Computed values

With HSE06, we obtain for pyrochlore Hf2La2O7 (Fd-3m) a net magnetization of 0.0 Bohr magnetons per atom.

Calculations on Ag5Zn4Al (P4/mmm) with revTPSS yield a net magnetization of 0.0 Bohr magnetons per atom.